Simulation summary

- monoclinic HfO₂(-111) hydroxylated to 2.3 bridged and 2.3 terminal OH groups/nm², surface O atom (bonded to Hf, and to Hf of the adsorbate; accepting an H bond from O; level with the adsorbate-free surface's top heavy atom) beside the adsorbed product of the step O-H* + HfCp(NMe2)3 → O-Hf(NMe2)3* + CpH, areal coverage of 0.76 per square nanometer: r²SCAN+rVV10 (remark: the product may have lower forms) r(O-Hf) 2.06 Å, O(surface)-Hf(adsorbate) bond distance 1.92 Å, H···A hydrogen-bond length (accepted from O) 1.88 Å